Calculated properties

Li3Co4BiO8 (C2/m) | PBE+U | highest spin magnetic moment among all atomic sites: 2.710 μ_B